Calculations on S_Pt in the outermost atomic layer of Pt(111) (S relaxes off the site) with rev-vdW-DF2 (remark: metastable, as the impurity lies lower away from the site) yield a height of S above the clean surface's top atoms of 1.38 Å, a displacement of S from the lattice site of 2.00 Å, a distance from S to the nearest Pt of 2.21 Å, a Bader charge of S of -0.05 e and a largest displacement of a host atom of 0.13 Å. With rev-vdW-DF2, we obtain for interstitial sulfur just below the Al/Sc-terminated (111) surface of Al₃Sc (1.1 S atoms/nm², most stable site 2.15 to 4.3 Å deep) (remark: metastable, as a structure with a displaced host atom lies over 1 eV lower) a height of S above the clean surface's top atoms of -3.52 Å, a distance from S to the nearest Al of 2.32 Å, a distance from S to the nearest Sc of 2.46 Å and a Bader charge of S of -2.03 e. With rev-vdW-DF2, we obtain for S in place of one Rh atom 3.3 Å below the Si-terminated MnP-type RhSi(011) surface (axes b < a < c) a height of S above the clean surface's top atoms of -3.37 Å, a displacement of S from the lattice site of 0.65 Å, a distance from S to the nearest Si of 2.22 Å, a distance from S to the nearest Rh of 2.39 Å, a Bader charge of S of -1.12 e and a largest displacement of a host atom of 0.38 Å. With rev-vdW-DF2, we obtain for Al-terminated γ-TiAl(110) with one Ti atom replaced by S at a depth of 1.3 Å (indices of the four-atom cell) a height of S above the clean surface's top atoms of -1.16 Å, a displacement of S from the lattice site of 0.16 Å, a distance from S to the nearest Ti of 2.52 Å, a distance from S to the nearest Al of 2.84 Å, a Bader charge of S of -1.35 e and a largest displacement of a host atom of 0.31 Å.